NbPd14Au [P4/mmm, no. 123] by DFT-PBEsol => mean density of states in a window of roughly ±0.4 eV centred on EF 1.115 states/eV per atom
LaSnO [P4/nmm, no. 129] by DFT-HSE06 => mean density of states in a window of roughly ±0.4 eV centred on EF 0.189 states/eV per atom
Y2MnPt3Si4 [P-4m2], Mg substituting for Mn, 1 in 4 by r2SCAN+rVV10 => mean density of states in a window of roughly ±0.4 eV centred on EF 0.352 states/eV per atom, degree of spin polarisation around EF 2.48 %, total magnetic moment per cell 10.64 μB, maximum atom-resolved spin moment 3.581 μB
IrRhIn2 [P4/mmm, no. 123], neutral Rh on the In site, 32-atom cell by DFT-PBEsol => mean density of states in a window of roughly ±0.4 eV centred on EF 0.535 states/eV per atom